Simulation summary

| Crystal | Functional | Remark | Harmonic Gibbs free energy of adsorption at 10 Pa and 200 °C [eV] | Harmonic Gibbs free energy of adsorption at 10 Pa and 300 °C [eV] | Harmonic Gibbs free energy of adsorption at 10 Pa and 400 °C [eV] |
|---|---|---|---|---|---|
| BH₃/Mo(111) adsorption system | r²SCAN+rVV10//rev-vdW-DF2 | the same calculation in rev-vdW-DF2 missed its lab check on binding energies | -1.93 | -1.69 | -1.44 |
| CH₃F/Rh(211) adsorption system | r²SCAN+rVV10//rev-vdW-DF2 | the same calculation in rev-vdW-DF2 missed its lab check on binding energies; the slab's lower magnetic state isn't used | 0.52 | 0.71 | 0.91 |
| adsorbed SiF₂I₂ on Si-terminated tetragonal MoSi₂(112) | r²SCAN+rVV10//rev-vdW-DF2 | the same calculation in rev-vdW-DF2 missed its lab check on binding energies | 0.76 | 1.02 | 1.27 |
| cyclo[CH(SiH3)CHCHCHCH] adsorbed on Si-terminated C54-TiSi2(111) | r²SCAN+rVV10//rev-vdW-DF2 | the same calculation in rev-vdW-DF2 missed its lab check on binding energies; some starts fell apart, so it may be short-lived | 0.60 | 0.86 | 1.11 |